Computed values

* the gas-phase dissociative ionization e⁻ + CO(OH)2 → HOCO2 + H⁺ + 2 e⁻, parent molecule: carbonic acid: r2SCAN-D4//ωB97X-D3(BJ) thermochemical threshold energy at 0 K 17.88 eV
* exchange reaction TaBr5(g) + Al(CH3)2Cl(g) → TaBr4Cl(g) + Al(CH3)2Br(g): collision-limit rate theory on CCSD(T)//ωB97X-D3(BJ) (remark: not checked against measurements; no saddle was found, and the real rate may be far lower) log10 of an upper bound on the rate constant in cm³ molecule⁻¹ s⁻¹ (100 °C, high-pressure limit) -9.8, log10 of an upper bound on the rate constant in cm³ molecule⁻¹ s⁻¹ (200 °C, high-pressure limit) -9.7, log10 of an upper bound on the rate constant in cm³ molecule⁻¹ s⁻¹ (300 °C, high-pressure limit) -9.7, log10 of an upper bound on the rate constant in cm³ molecule⁻¹ s⁻¹ (400 °C, high-pressure limit) -9.6
* aqueous etch step in which acetic acid breaks the W-O bond of the WO3 model cluster WO2(OH)-OWO2OH, 3 further explicit waters, etchant at 1 mol/L, a path on which the metal first binds the new group: ωB97M-V/SMD//B3LYP-D4 (remark: this method missed its lab check; the change with temperature is unreliable; rough, as its top isn't a saddle; the metal has fewer neighbors than in many solids, so may react far more easily than its film; the metal may hold too few waters; ωB97M-V's barriers on metals are below measured ones; forms with a further bridge, which can be much lower, were left out) Gibbs energy barrier at 80 °C (largest rise from the reactants or any minimum reached first) 54.2 kJ/mol, log10 of the Eyring rate per bond in s⁻¹ (80 °C, 1 mol/L of etchant) 4.9
* solid Sn(C4H9)2(C4H6S2) (C4H9 has SMILES [CH2-]CCC, C4H6S2 has SMILES CC([S-])=C(C)[S-]), molecular crystal, space group P-1, 4 formula units per primitive cell: r2SCAN-D4//rev-vdW-DF2 (remark: the same calculation in rev-vdW-DF2 missed its lab check on differences between like compounds) static sublimation energy (no vibrations) 123.2 kJ/mol, sublimation enthalpy at 298 K (estimated as the static energy minus 2RT) 118.2 kJ/mol, D4 dispersion part of the static sublimation energy 72.9 kJ/mol
* anatase TiO2 co-doped with 2 Y substituting for Ti and 2 interstitial H per 8 formula units, lowest arrangement found, stress-free, space group P1, the ideal anatase cell's axes a ≤ b: DFT (PBEsol) (remark: the same calculation in r2SCAN+rVV10 missed its lab check; the anatase cell is partly reconstructed) soft-mode frequency along a 77 cm-1, soft-mode frequency along b 92 cm-1, soft-mode frequency along c 227 cm-1, soft-mode share of the ionic permittivity along a 0.14, soft-mode share of the ionic permittivity along b 0.14, soft-mode share of the ionic permittivity along c 0.18
* amorphous InGaZnO4 cooled from the melt at 3 K/ps, O atom (bonded to 3 In and 1 Zn; 3.01 Å from the defect) at an O vacancy (charge +2; the missing O was bonded to 3 In; nearest metals In at 2.3 Å, In at 2.6 Å, In at 2.7 Å, Ga at 2.8 Å and Ga at 3.1 Å): HSE06 on r2SCAN geometries (remark: such values missed their lab check; a learned potential made the glass) quadrupole coupling C_Q of ¹⁷O -3.06 MHz
* slab model of the monoclinic HfO2 (-111) surface (P21/c, free-standing, 5 cation layers), with 4 × (O replaced by 2 F) on each face per 44 Å² cell: PBEsol on r2SCAN+rVV10 geometries (remark: not checked against measurements) surface energy (mean of both faces, relative to the crystal and free HF and H2O at 0 K) -0.89 J/m2, energy relative to the bulk monoclinic (P21/c) phase and free HF and H2O at 0 K -242.0 meV per cation, energy change from the bare film (per O replaced by 2 F, taking up HF and giving off H2O, negative if favorable) -1.406 eV, magnitude of the difference between its faces' vacuum levels 0.00 eV
* Mo in Im-3m, interstitial S at the 1/2⟨111⟩ 71° mixed dislocation, Burgers vector 1/2⟨111⟩, line along ⟨111⟩, glide plane (110), one defect per 8.1 Å of line: DFT (PBEsol) distance from S to its nearest atom (in the bulk) 2.14 Å, Löwdin charge of S (in the bulk) 0.30 e
* otherwise H-covered Si(001)-2×1 with unrebonded SB steps, reaction SiH3CH3(g) → SiH3* + CH3* (dissociative adsorption) at two neighbouring atoms of a step's edge (bare Si and bare Si), 4.73 nm² cell: transition-state theory on rev-vdW-DF2//r2SCAN+rVV10 (remark: r2SCAN+rVV10 missed its lab check on barriers; a spin crossing wasn't calculated) log10 of the rate of crossing the barrier in s⁻¹ (from the gas at 1 Torr, per free site, 400 °C) -3.9, log10 of the rate of crossing the barrier in s⁻¹ (from the gas at 1 Torr, per free site, 600 °C) -2.6, log10 of the rate of crossing the barrier in s⁻¹ (from the gas at 1 Torr, per free site, 800 °C) -1.7, log10 of the rate of crossing the barrier in s⁻¹ (from the gas at 1 Torr, per free site, 1000 °C) -1.0
* the gas-phase dissociative ionization e⁻ + Ir(C2H4)2 → Ir(C2H4)⁺ + C2H4 + 2 e⁻: CCSD(T)//ωB97X-D3(BJ) (remark: not checked against measurements) thermochemical threshold energy at 0 K 9.83 eV
* amorphous indium zinc oxide with an atomic In:Zn ratio of 1:1, In atom (neighbours O at 2.13, 2.17, 2.18, 2.20, 2.21 and 2.58 Å; nearest metal Zn at 2.97 Å; 4.7 Å from the defect) at an O vacancy (charge +1; the missing O was bonded to 1 In and 2 Zn; nearest metals Zn at 1.7 Å, Zn at 1.9 Å, In at 2.1 Å, Zn at 3.4 Å and Zn at 3.5 Å): HSE06 on r2SCAN geometries (remark: a learned potential made the glass; this form is never the stable one in HSE06) net s spin on the atom (in its PAW sphere) 0.002 electrons, net p spin on the atom (in its PAW sphere) 0.000 electrons, net d spin on the atom (in its PAW sphere) 0.000 electrons
* clean W(110) surface, reaction TiCl4 → TiCl2* + Cl* + Cl* (in which further bonds part too), 1.13 nm² cell, gas at 10 Pa: transition-state theory on r2SCAN+rVV10 (remark: this method missed its lab check on sticking probabilities; an upper limit; no saddle was found; other bonds change too) log10 of the net rate per site in s⁻¹, ignoring competing reactions (150 °C) 4.3, log10 of the net rate per site in s⁻¹, ignoring competing reactions (250 °C) 4.2, log10 of the net rate per site in s⁻¹, ignoring competing reactions (350 °C) 4.2, log10 of the net rate per site in s⁻¹, ignoring competing reactions (450 °C) 4.2
* Si–C cleavage reaction SiF3–CH3 + OH⁻ + N(CH3)4⁺ in water (cluster model of low-κ OSG), 3 further explicit waters, etchant at 1 mol/L, its parts already together, associative path: r2SCAN-D4/SMD//B3LYP-D4 (remark: this method missed its lab check) Gibbs energy of the reactant complex relative to the separated reactants (25 °C) 32.1 kJ/mol, Gibbs energy of the first transition state relative to the separated reactants (Si-O forms and H transfer, 25 °C) 37.7 kJ/mol, Gibbs energy of the intermediate relative to the separated reactants (adduct, 25 °C) -46.3 kJ/mol, Gibbs energy of the second transition state relative to the separated reactants (Si-O forms, Si-C breaks and H transfer, 25 °C) 84.7 kJ/mol, Gibbs energy of the product complex relative to the separated reactants (25 °C) -149.9 kJ/mol
* TaN in P-6m2, free-standing 0.72 nm thick (0001) film, 5 atomic layers, both faces Ta-terminated, with 6.7 O atoms/nm² adsorbed in an ordered layer on the top face: DFT (r2SCAN) relaxed interlayer spacing (layers 1 and 2 from the top) 1.477 Å, relaxed interlayer spacing (layers 2 and 3 from the top) 1.429 Å, relaxed interlayer spacing (layers 3 and 4 from the top) 1.420 Å
* the reaction IrI3* → IrI2* + I* on Ir(111): r2SCAN+rVV10//rev-vdW-DF2 (remark: this method puts whole depositions too far uphill) reaction energy (each species adsorbed separately) -0.17 eV
* Si dangling bond (backed by two Ge and one O) with added Cl near the interface of HfO2/SiO2 on Si0.75Ge0.25(001) strained to Si, 0.4 Å into the Si0.75Ge0.25 from interface 4, the lower (001) face of Si0.75Ge0.25 against SiO2: hybrid DFT (HSE06) (remark: one site in one model; shallow levels aren't counted; a lower structure may be missing) stable charge across the gap of Si0.75Ge0.25 0.00 e